How well do first-principles methods describe 4H-SiC?

Longitudinal speed of sound: measured: 13.5 km/s (4H) | calculated: DFT-HSE06 12.46 km/s; GFN1-xTB (tight binding) 11.41 km/s; DFT-PBE 12.06 km/s; PET-OMat-S (machine-learned potential) 12.02 km/s; EDIP (force field) 11.56 km/s; DFT (LDA) 12.21 km/s; PET-OMAD-S (machine-learned potential) 11.81 km/s; DFT-PBEsol 12.09 km/s; DFT-r2SCAN 12.44 km/s; SevenNet-0 (machine-learned potential) 10.81 km/s